amorphous In-Ga mixed oxide with a molar In-to-Ga ratio of 1:1, Ga atom (with a share of the trapped electrons; neighbours O at 1.84, 1.94 and 2.02 Å; nearest metal In at 2.79 Å; 4.09 Å from the defect) at an O vacancy holding one H (charge -1; as H on metal; the missing O was bonded to 1 In and 2 Ga; nearest metals Ga at 1.7 Å, In at 2.0 Å, Ga at 3.0 Å, Ga at 3.5 Å and Ga at 3.5 Å) by r2SCAN ΔSCF (remark: not checked against measurements; a learned potential made the glass; it may ionize in a larger cell; metals trap two of the electrons, and in HSE06 such forms are almost never as stable as charge +1; includes a lasting rearrangement of the glass; without the cell's charged background, about 0.2 eV higher per unit of positive charge) → Ga 2p chemical shift in binding energy, referenced to the average of all Ga sites in the defect-free film -0.79 eV
amorphous Ga-Zn mixed oxide with a molar Ga-to-Zn ratio of 1:5, Ga atom (with a share of the trapped electrons; neighbours O at 1.87, 1.90 and 1.94 Å; nearest metal Ga at 2.51 Å; 1.76 Å from the defect) at an O vacancy (charge 0; the missing O was bonded to 2 Ga and 1 Zn; nearest metals Ga at 1.6 Å, Ga at 1.8 Å, Zn at 2.5 Å, Zn at 3.0 Å and Zn at 3.4 Å) by HSE06 ΔSCF on r2SCAN geometries (remark: not checked against measurements; a learned potential made the glass) → Ga 2p chemical shift in binding energy, referenced to the average of all Ga sites in the defect-free film -0.29 eV
amorphous Ga-Zn mixed oxide with a molar Ga-to-Zn ratio of 5:1, Ga atom (neighbours O at 1.82, 1.85, 1.87 and 1.89 Å; nearest metal Ga at 2.90 Å), defect-free, quenched sample 3 by LAK ΔSCF on r2SCAN geometries (remark: not checked against measurements; a learned potential made the glass) → Ga 2p chemical shift in binding energy, referenced to the average of all Ga sites in the defect-free film 0.41 eV
baddeleyite (ZrO2), lanthanum-gallium pair (La_Zr–Ga_Zr), charge -2, atom: Ga with 6 O at 1.89 to 2.18 Å, part of the defect by HSE06 ΔSCF on r2SCAN geometries (remark: such values missed their lab check, which had only other elements) → Ga 2p core-level shift with respect to Ga_Zr in the -1 charge state -0.32 eV
amorphous Ga-Zn oxide (Ga:Zn = 2:1), metal atom (of those within 4 Å) whose 1s level changes most at interstitial H (charge +1) by r2SCAN ΔSCF (remark: not checked against measurements; a learned potential made the glass; without the cell's charged background, about 0.2 eV higher per unit of positive charge; some sites include a lasting rearrangement of the glass) → site-averaged Ga 2p CLS (19 Ga sites, site BE minus mean Ga BE in the defect-free film) 0.19 eV, minimum Ga 2p core-level shift (CLS) across 19 Ga sites, referenced to the mean Ga binding energy in the defect-free film -0.52 eV, Ga 2p core-level binding energy shift relative to the Ga average in the defect-free film (maximum over 19 sites where the atom is Ga) 0.73 eV, avg. ΔBE(Ga 2p) (14 sites bonded to 4 O, vs. mean Ga BE of the defect-free film) 0.24 eV, avg. ΔBE(Ga 2p) (4 sites bonded to 5 O, vs. mean Ga BE of the defect-free film) 0.22 eV, site-averaged Zn 2p CLS (13 Zn sites, site BE minus mean Zn BE in the defect-free film) 0.25 eV
amorphous Ga-Zn mixed oxide with a molar Ga-to-Zn ratio of 1:1, metal atom (of those within 4 Å) whose 1s level changes most at interstitial H (charge +1) by HSE06 ΔSCF on r2SCAN geometries (remark: not checked against measurements; a learned potential made the glass; without the cell's charged background, about 0.2 eV higher per unit of positive charge; some sites include a lasting rearrangement of the glass) → site-averaged Ga 2p CLS (18 Ga sites, site BE minus mean Ga BE in the defect-free film) 0.33 eV, minimum Ga 2p core-level shift (CLS) across 18 Ga sites, referenced to the mean Ga binding energy in the defect-free film -0.42 eV, Ga 2p core-level binding energy shift relative to the Ga average in the defect-free film (maximum over 18 sites where the atom is Ga) 0.78 eV, avg. ΔBE(Ga 2p) (14 sites bonded to 4 O, vs. mean Ga BE of the defect-free film) 0.29 eV, avg. ΔBE(Ga 2p) (4 sites bonded to 5 O, vs. mean Ga BE of the defect-free film) 0.45 eV, site-averaged Zn 2p CLS (14 Zn sites, site BE minus mean Zn BE in the defect-free film) 0.38 eV
amorphous oxide with a metal composition of In:Ga:Zn = 1:1:2, Ga atom (neighbours O at 1.83, 1.83, 1.83 and 1.93 Å; nearest metal Ga at 2.90 Å; 2.41 Å from the defect) at interstitial H (charge +1; as a hydroxyl; nearest metals Ga at 2.4 Å, Zn at 2.5 Å, Ga at 2.7 Å, Zn at 2.8 Å and In at 2.9 Å) by HSE06 ΔSCF on r2SCAN geometries (remark: not checked against measurements; a learned potential made the glass; without the cell's charged background, about 0.2 eV higher per unit of positive charge) → Ga 2p chemical shift in binding energy, referenced to the average of all Ga sites in the defect-free film 0.55 eV
amorphous In-Ga mixed oxide with a molar In-to-Ga ratio of 2:1, Ga atom (neighbours O at 1.83, 1.86, 1.88, 1.98 and 2.28 Å; nearest metal Ga at 2.88 Å; 2.76 Å from the defect) at interstitial H (charge +1; as a hydroxyl; nearest metals Ga at 2.4 Å, In at 2.6 Å, Ga at 2.7 Å, In at 2.7 Å and Ga at 2.8 Å) by HSE06 ΔSCF on r2SCAN geometries (remark: not checked against measurements; a learned potential made the glass; without the cell's charged background, about 0.2 eV higher per unit of positive charge) → Ga 2p chemical shift in binding energy, referenced to the average of all Ga sites in the defect-free film 0.32 eV